{"compound": "LiNbO₂", "space_group": "P6₃/mmc, hexagonal", "system": "W(Li) center, 1 out of 8", "method": "mTASK", "remark": "doubtful: the moment doesn't fit the electron count, so bands are partly filled on this k-mesh", "total spin moment ms of the cell [μB]": 1.247, "highest spin moment of any atom [μB]": 1.405}
{"compound": "Ag₂ZnCl₄", "space_group": "I4̄, tetragonal", "system": "Se(Cl) center, Se doping level: 12.5%", "method": "PBEsol+U+SOC", "total spin moment ms of the cell [μB]": 0.993, "max. abs. orbital moment on a single atom [μB]": 0.022}
{"compound": "Mg₃Zn₃Se₄Te₂", "space_group": "P3m1, trigonal", "system": "Sb(Te) center (site 1 of 2), 1 out of 6", "method": "GGA-PBEsol", "remark": "doubtful: the moment doesn't fit the electron count, so bands are partly filled on this k-mesh", "total spin moment ms of the cell [μB]": 0.527, "highest spin moment of any atom [μB]": 0.101}
{"compound": "K2ScInO4", "space_group": "P2/m", "system": "P substituting for O (next to 2 In and 1 Sc), 1 in 16", "method": "rMS-RPBEl", "total spin moment ms of the cell [μB]": 0.998, "highest spin moment of any atom [μB]": 0.320}
{"compound": "post-perovskite MgSiO₃", "system": "Cr(Si) center, 1 out of 12", "method": "r²SCAN+rVV10", "total spin moment ms of the cell [μB]": 2, "highest spin moment of any atom [μB]": 1.818}
{"compound": "Ca₂Ta₂O₇", "space_group": "Fd3̄m, cubic", "system": "Si(O) center (next to 4 Ca), 1 out of 28", "method": "r²SCAN+rVV10", "total spin moment ms of the cell [μB]": 2, "highest spin moment of any atom [μB]": 0.861}
{"compound": "K₂TeSe₃", "space_group": "P2₁/c, monoclinic", "system": "Sb(Se) center (site 3 of 3), 1 out of 12", "method": "rVV10", "total spin moment ms of the cell [μB]": 1.006, "highest spin moment of any atom [μB]": 0.116}
{"compound": "GeSb₄STe₆", "space_group": "P3̄m1, trigonal", "system": "Ti(Sb) center (next to 6 Te), 1 out of 16", "method": "rVV10", "total spin moment ms of the cell [μB]": 0.997, "highest spin moment of any atom [μB]": 0.852}
{"compound": "WO3", "space_group": "P-421m", "system": "Ru substituting for W, 1 in 8", "method": "r²SCAN", "total spin moment ms of the cell [μB]": 2}
{"compound": "Sc2MnS4", "space_group": "Fd-3m", "system": "neutral S vacancy, 28-atom cell", "method": "r²SCAN", "remark": "not the ground state; doubtful: the moment doesn't fit the electron count, so bands are partly filled on this k-mesh", "total spin moment ms of the cell [μB]": 18.36, "highest spin moment of any atom [μB]": 4.340}
{"compound": "SrBi2SnO6", "space_group": "R3", "system": "neutral Bi vacancy (site 1 of 2), 30-atom cell", "method": "HSE", "remark": "doubtful", "total spin moment ms of the cell [μB]": 1}
{"compound": "TiCl₃", "space_group": "C2/c, monoclinic", "system": "neutral V(Cl) center (site 3 of 3), 32-atom supercell", "method": "r²SCAN+D3(BJ)", "total spin moment ms of the cell [μB]": 9, "highest spin moment of any atom [μB]": 1.177}
{"compound": "CoPt3", "space_group": "Pm-3m", "system": "Ga substituting for Pt, 1 in 24", "method": "r²SCAN", "remark": "doubtful", "total spin moment ms of the cell [μB]": 23.58}
{"compound": "HgI₂Cl", "space_group": "P1, triclinic", "system": "Se(I) center (site 3 of 4), 1 out of 16", "method": "r²SCAN+D4", "total spin moment ms of the cell [μB]": 1, "highest spin moment of any atom [μB]": 0.424}
{"compound": "NaRaIrH₆", "space_group": "F4̄3m, cubic", "system": "neutral Ir(Na) center, 36-atom supercell", "method": "PBEsol+D3(BJ)-ATM", "total spin moment ms of the cell [μB]": 2, "highest spin moment of any atom [μB]": 1.541}
{"compound": "Ba2SiO2S2", "space_group": "P21/m", "system": "As substituting for S (5-fold site), 1 in 8", "method": "GGA-PBEsol", "total spin moment ms of the cell [μB]": 1, "highest spin moment of any atom [μB]": 0.336}
{"compound": "Mg₃Cd₄S₄Se₃", "space_group": "P1, triclinic", "system": "Bi(S) center (next to 1 Cd and 3 Mg), 1 out of 8", "method": "WC", "total spin moment ms of the cell [μB]": 1, "highest spin moment of any atom [μB]": 0.540}
{"compound": "CoPd₂Al₃", "space_group": "P4/mmm, tetragonal", "system": "Ru(Co) center, 1 out of 4", "method": "GGA-PBEsol", "remark": "doubtful", "total spin moment ms of the cell [μB]": 0.652}
{"compound": "ZrTi2O6", "space_group": "C2", "system": "neutral Zr vacancy, 36-atom cell", "method": "r²SCAN", "total spin moment ms of the cell [μB]": 2, "highest spin moment of any atom [μB]": 0.460}
{"compound": "Mg₂SiO₄", "space_group": "P3̄m1, trigonal", "system": "Fe(Si) center, 1 out of 6", "method": "r²SCAN", "total spin moment ms of the cell [μB]": 4, "highest spin moment of any atom [μB]": 3.105}
{"compound": "3R β-CuCNS", "system": "Cd(Cu) center, Cd doping level: 25%", "method": "r²SCAN", "remark": "doubtful", "total spin moment ms of the cell [μB]": 0.440, "highest spin moment of any atom [μB]": 0.076}
{"compound": "HfTiPtS6", "space_group": "P3m1", "system": "As substituting for S (site 6 of 6), 1 in 24", "method": "r²SCAN+D3(BJ)", "remark": "doubtful: the moment doesn't fit the electron count, so bands are partly filled on this k-mesh", "total spin moment ms of the cell [μB]": 0.748, "highest spin moment of any atom [μB]": 0.199}
{"compound": "Sc3AlO6", "space_group": "R-3", "system": "Br substituting for O (site 2 of 2), 1 in 24", "method": "TASK", "total spin moment ms of the cell [μB]": 1, "highest spin moment of any atom [μB]": 0.345}
{"compound": "Cu₂HgSiSe₄", "space_group": "Pmn2₁, orthorhombic", "system": "Fe(Si) center, 1 out of 4", "method": "SCAN+rVV10", "total spin moment ms of the cell [μB]": 4, "highest spin moment of any atom [μB]": 3.491}
{"compound": "InCuFe₂Se₄", "space_group": "I4̄2m, tetragonal", "system": "Hg(In) center, 1 out of 4", "method": "HSE", "remark": "doubtful", "total spin moment ms of the cell [μB]": 0.000, "highest spin moment of any atom [μB]": 3.504}
{"compound": "β-TaNO", "space_group": "P2₁/c, monoclinic", "system": "Ga(Ta) center, 1 out of 8", "method": "r²SCAN", "total spin moment ms of the cell [μB]": 2, "highest spin moment of any atom [μB]": 0.568}
{"compound": "wurtzite ZnTe", "space_group": "P63mc", "system": "Bi substituting for Zn, 1 in 18", "method": "r²SCAN", "total spin moment ms of the cell [μB]": 0.979, "highest spin moment of any atom [μB]": 0.291}
{"compound": "beta-NaFeO2-type MgSiN₂", "system": "Hf(Mg) center, 1 out of 8", "method": "TASK", "total spin moment ms of the cell [μB]": 2, "highest spin moment of any atom [μB]": 1.173}
{"compound": "YGe₂TaO₈", "space_group": "I4̄, tetragonal", "system": "neutral V(Ge) center (site 2 of 2), 24-atom supercell", "method": "LAK", "total spin moment ms of the cell [μB]": 4, "highest spin moment of any atom [μB]": 0.716}
{"compound": "CaLaPTe", "space_group": "R3m, rhombohedral", "system": "neutral V(La) center, 28-atom supercell", "method": "GGA-PBEsol", "remark": "doubtful", "total spin moment ms of the cell [μB]": 0.462}
{"compound": "Na2SnF6", "space_group": "P42/mnm", "system": "neutral F interstitial, 36-atom cell", "method": "r²SCAN", "total spin moment ms of the cell [μB]": 1, "highest spin moment of any atom [μB]": 0.636}
{"compound": "MgV2Cl6", "space_group": "C2/m", "system": "neutral V vacancy, 27-atom cell", "method": "rVV10", "remark": "not the ground state", "total spin moment ms of the cell [μB]": 13, "highest spin moment of any atom [μB]": 2.441}